Simulation summary

Ag₆CsNa₄P₄Rb (space group #10)
functional: LDA
remark: doubtful: it includes the strain energy of another functional's geometry
energy of mixing from RbNa2Ag3P2 and CsNa2Ag3P2 in the R-3m structure: 0.752 meV/atom